Calculated properties

Compound	Symmetry	Case	Method	Remark	Result
gaseous InMe(OSiMe3)	-	name: methyl(trimethylsiloxo)indium	ωB97M-V//ωB97X-D3(BJ)	-	ΔE for cation relaxation from the neutral equilibrium structure -1.21 eV; energy of the relaxed anion relative to the anion at the neutral geometry -0.41 eV
one bromine atom incorporated on the scandium sublattice of Al3Sc at 0.2 Å below the Al/Sc-terminated (111) face	-	Br does not stay on-site when relaxed	rev-vdW-DF2	-	Δz of Br from the topmost clean-surface atoms (positive outward) 1.61 Å; deviation of the bromine atom from the regular lattice position 2.37 Å; nearest Br–Al separation 2.56 Å; Bader charge on Br -0.82 e; maximum host-atom displacement 0.22 Å
ZnF2(110)	-	reaction ZnH2* → Zn vacancy + ZnH2(g) at a top Zn atom (originally bonded to 5 F), 1.65 nm² cell	ωB97M-V//r2SCAN+rVV10	not checked against measurements; a state may be metastable	etch product desorption energy 1.97 eV
the gas-phase dissociative electron attachment e⁻ + IrCp(CO)(PMe3) → Ir(CO)(PMe3)⁻ + Cp	-	-	ωB97M-V//ωB97X-D3(BJ)	not checked against measurements	thermochemical threshold E_th(0 K) 3.38 eV
4H-silicon carbide	-	oxygen substituting for carbon neighboring a vacancy on the silicon sublattice (O_{C}–V_{Si}), hexagonal C site plus cubic (k) Si site, M(q = 0) = 2 μ_B, M(q = -1) = 1 μ_B	HSE06 + one-dimensional multiphonon theory	from an extrapolated curve; other routes probably dominate; such values missed their lab check badly, and real capture can be far faster	direct nonradiative multiphonon electron capture cross section at T = 300 K, initial charge state 0 3e-20 cm²; direct nonradiative multiphonon electron capture cross section at T = 150 K, initial charge state 0 2.8e-20 cm²; direct nonradiative multiphonon electron capture cross section at T = 450 K, initial charge state 0 4.7e-20 cm²; nonradiative electron capture coefficient at 300 K, direct multiphonon emission, for a center initially in charge state 0 5.8e-13 cm³/s; thermal activation energy of σ_n near 300 K, electron capture at q = 0 0.02 eV
gas-phase EI fragmentation SiF(NH2)3 + e⁻ → [Si(NH2)3]⁺ + F + 2e⁻	-	-	r2SCAN-D4//ωB97X-D3(BJ)	not checked against measurements	thermochemical threshold E_th(0 K) 12.33 eV
TiN (100), bare	-	reaction SiMe2(nBu)(NMe2) → SiMe2(nBu)* + NMe2* (SiMe2(nBu)(NMe2) = butyl(dimethylamino)dimethylsilane), A = 1.16 nm², P = 10 Pa	transition-state theory on r2SCAN+rVV10	this method missed its lab check on sticking probabilities; crowded by its periodic images; with estimated vibrations	log10 of the pre-exponential factor for the reaction from the adsorbed state in s⁻¹ at 250 °C 12.3; log10 of the forward rate constant from the adsorbed state (s⁻¹) at 250 °C 0.4
aqueous-phase ligand exchange [Ga(CH3N5)(OH)(H2O)4]²⁺ + CH2N5⁻ → [Ga(CH3N5)2(OH)2(H2O)2]⁺ + H2O	-	ligand, in any protonation state: 5-aminotetrazolate	r2SCAN-D4/SMD//B3LYP-D4 with no outer waters	the same calculation in ωB97M-V/SMD missed its lab check; the method's mean absolute error on like measurements is 8.8 log units	log stability constant (log₁₀ K) at 25 °C 10.1
zinc-blende boron phosphide	-	hydrogen interstitial (H_{i}), q = -1	r2SCAN + T-matrix	not checked against measurements	resonance frequency for phonon scattering 6.3 THz
LaCl3 (10-10) surface	-	top La atom (originally bonded to 8 Cl) carrying 1 acac (the surface has 1 Cl fewer), surface area of 1.96 nm² per cell	r2SCAN+rVV10	-	Bader charge q of the lanthanum atom 2.17 e; net Bader charge of all ligands -0.64 e; outward movement of the La atom 0.12 Å; shortest lanthanum–surface bond length 2.92 Å; CN of La to the surface (remaining bonds, excluding ligands) 7
amorphous In-Ga-Zn oxide (In:Ga:Zn = 2:1:2)	-	O atom (bonded to 1 In and 3 Zn; 3.07 Å from the defect) at an O vacancy holding one H (charge -1; as H on metal; the missing O was bonded to 1 In, 1 Ga and 2 Zn; nearest metals Ga at 1.5 Å, In at 1.9 Å, Zn at 2.2 Å, In at 3.0 Å and In at 3.6 Å)	r2SCAN meta-GGA	not checked against measurements; a learned potential made the glass; metals trap two of the electrons, and in HSE06 such forms are almost never as stable as charge +1; without the cell's charged background, about 0.2 eV higher per unit of positive charge; with the core hole its sign may differ	initial-state oxygen 1s core-electron binding energy minus its mean value in the film without defects 0.09 eV; initial-state O 1s core-level binding energy shift relative to the same atom in the defect-free structure -0.08 eV
TiSi2 (titanium disilicide)	Fddd	vacancies created by randomly removing Si atoms, defect-to-lattice-site ratio 11.9:100, corresponding to 18% of the silicon positions	DFT (PBEsol)	the lattice partly rebuilt itself on relaxing; a cell changed shape, which a film might not allow; not fully relaxed	g(E_F), electronic density of states per atom at the Fermi level 0.55 states/(eV atom)
reaction Al(EtCp)Cl2* → AlCl2* + (EtCp)* on Al-terminated RuAl(100)	-	-	harmonic transition-state theory on r2SCAN+rVV10//rev-vdW-DF2	the same calculation in rev-vdW-DF2 missed its lab check on barriers	log10 of the rate constant of the forward reaction in s⁻¹ at 200 °C 3.0; log10 of the rate constant of the forward reaction in s⁻¹ at 300 °C 4.9; log10 of the rate constant of the forward reaction in s⁻¹ at 400 °C 6.2; base-10 logarithm of the per-site reverse rate constant in s⁻¹ at 300 °C and unit coverages 6.8; log10 of the fraction of gas-phase collisions with the surface that lead to reaction at 300 °C 0.0
bixbyite In2O3	Ia-3	Cr on In's site, in its lowest form at each charge	HSE06 hybrid DFT	the supercell may bias an open shell's anisotropy; not checked against measurements	change in defect formation energy at -1.5% volumetric strain under hydrostatic deformation, charge state 0 -139 meV; change in defect formation energy at +1.5% volumetric strain under hydrostatic deformation, charge state 0 132 meV; E_f(ε) − E_f(0) for charge state q = 0, biaxial strain ε = -2% in the (001) plane, most favorable orientation -188 meV; E_f(ε) − E_f(0) for charge state q = 0, biaxial strain ε = +2% in the (001) plane, most favorable orientation 182 meV; strain-induced shift in formation energy for the lowest-energy defect orientation, uniaxial stress along [110], -1% strain, q = 0 -36 meV; strain-induced shift in formation energy for the lowest-energy defect orientation, uniaxial stress along [110], +1% strain, q = 0 25 meV
SiCl2I2_ads → SiCl2I_ads + I_ads on silicon-terminated NbSi2(10-12)	-	-	RPBE//rev-vdW-DF2	the saddle is mainly another motion than the bond's breaking	apparent activation barrier, referenced to the gas-phase reactant 0.58 eV
amorphous Al2O3 with 7.2 OH per nm²	-	reaction O-H* + MoF6 → O-MoF5* + HF at a full inhibitor layer of ethanol (bound by EtOH + OH* → C2H5O* + H2O; 5.4 per nm²), less one molecule per cell,, 1.11 nm² cell, gas at 10 Pa	transition-state theory on HSE06-D3(BJ)//r2SCAN+rVV10	not checked against measurements; one patch of a glass that a learned potential made; the slab has a lower form; with estimated vibrations	base-10 logarithm of the per-site net rate in s⁻¹ at 250 °C, assuming no competing reactions -9.2; base-10 logarithm of the per-site net rate in s⁻¹ at 400 °C, assuming no competing reactions -7.4; base-10 logarithm of the per-site net rate in s⁻¹ at 550 °C, assuming no competing reactions -6.3